Computed values

We ran r2SCAN meta-GGA on Sc6CAs2 [P21/c] and found that its net moment is 0.18 μB per atom. When Ti2LaBaO6 [P4/mmm] is calculated with r²SCAN+U, the electrons per atom (filled shells, Ti 3d) is 2.0, the band centre from the Fermi level (filled shells, Ti 3d) is -5.31 eV, the electrons per atom (filled shells, O 2p) is 5.0 and the band centre from the Fermi level (filled shells, O 2p) is -5.45 eV. When Ir9LaCa2 [R-3m] is calculated with r2SCAN meta-GGA, the unscreened plasma energy of free electrons is 2.82 eV, the least unscreened plasma energy over polarisations is 2.46 eV, the lowest plasmon is 22.69 eV, the plasmonic quality −ε1/ε2 at 633 nm is 0.34, the sunlight absorbed by an opaque piece is 32 % and the daylight through a 10 nm film is 15 %. When TiSc3Na3S8 [R-3m] is calculated with r²SCAN shifted to the HSE06 gap, the refractive index at long wavelengths is 2.49, the electronic permittivity is 6.18, the refractive index at 589 nm is 2.95, the birefringence at long wavelengths is 0.288, the birefringence at 589 nm is 0.682 and the onset of direct absorption at 1 per μm is 2.05 eV.